(10-10) 2H delafossite CuAlO2 surface, 7.4 Å thin film by r²SCAN → CBM depth below vacuum 3.1 eV
(001) MgZnS2 surface (Pnma), 13.7 Å thin film by r²SCAN → CBM depth below vacuum 3.1 eV
Rb2PdBr4Cl2 (I4/mmm), (101) surface, 17.6 Å film by LDA → CBM depth below vacuum 5.6 eV
(100) BaAgF5 surface (P-1), 8.3 Å thin film by r2SCAN+D3(BJ)-ATM → CBM depth below vacuum 5.7 eV
(100) Cd2ZnS2Te surface (Imm2), 6.2 Å thin film by r²SCAN (remark: doubtful: the cells may differ in a second way, such as a distortion that only some of them made, so their differences needn't come from the stated change) → CBM depth below vacuum 3.8 eV
AgBS2, film with its surfaces parallel to the (001) planes, ~9 Å thick, indexed on the ordered crystal's axes by PBEsol → CBM depth below vacuum 4.3 eV
(010) Pb3SnSe4 surface (C2/m), 8.6 Å thin film by HISS+SOC → CBM depth below vacuum 3.8 eV
PdSe6I2 (P-1), sheet, 4 layers by r2SCAN+D3(BJ)-ATM → CBM depth below vacuum 4.8 eV
HgPF6Br (P1), 2D slab, 1-layer slab by PBEsol+D3 (remark: doubtful) → CBM depth below vacuum 7.3 eV
(100) orthorhombic AgInS2 surface, 14.0 Å thin film by vdW-DF2 → CBM depth below vacuum 5.3 eV
HfSn4S9Se, 2D slab by r²SCAN → CBM depth below vacuum 5.6 eV
(11-20) RbGeVCl6 surface (P312), 9.8 Å thin film by HSE06 → CBM depth below vacuum 5.0 eV